{"formula": "Ge₄SeS₃", "sg": "P1̄", "case": "point defect Al_Ge, atomically ordered alloy, substitution at the 2i Wyckoff site, 3 neighbouring S atoms, average site–S distance 2.44 Å", "xc": "r²SCAN+rVV10 with HSE06 band edges", "remark": "this method missed its lab check", "highest stable charge [e]": 1, "lowest stable charge [e]": -1}
{"formula": "ZnMgSe₂", "sg": "P4̄m2", "case": "point defect Te_Se, ordered alloy", "xc": "r²SCAN+rVV10 with HSE06 band edges", "highest stable charge [e]": 1, "lowest stable charge [e]": 0.00}